Simulation summary

Crystal	System	Theory	Remark	Molecular adsorption energy (negative if bound) [eV]
TiN(111), with a full layer of O in the places of the next N, and H on one O in three, carrying the product of O-H* + RuO4 → O* and (RuO4·H)*	H2 adsorbed, 0.93 nm² cell	optB88-vdW//r2SCAN+rVV10	not checked against measurements; a structure isn't fully relaxed; includes a rearrangement of the surface; the adsorbed molecule has a nearly broken bond; the reference surface relaxed to a lower form	-0.95
amorphous Ta2O5 with 4.7 OH per nm²	trichloro(cyclopentadienyl)hafnium adsorbed, 1.27 nm² cell	HSE06-D3(BJ)//r2SCAN+rVV10	not checked against measurements; includes a surface proton's move; one patch of a glass that a learned potential made; the slab has a lower form	-2.22
bare Ru(0001)	bis(cyclopentadienyl)ruthenium adsorbed on a full inhibitor layer of acetic acid (bound by AcOH → C2H3O2* + ½ H2; 7.6 per nm²), 1.57 nm² cell	optB88-vdW//r2SCAN+rVV10	not checked against measurements	-0.47
amorphous Si3N4 surface with 4.3 NH2 nm⁻² and 4.3 NH nm⁻²	HfCl4 adsorbed on a full inhibitor layer of butanoic acid (bound by nPrCOOH + NH2* → C4H7O2* + NH3; 4.3 per nm²), 1.16 nm² cell	optB88-vdW//r2SCAN+rVV10	not checked against measurements; one patch of a glass that a learned potential made; the slab has a lower form	-1.16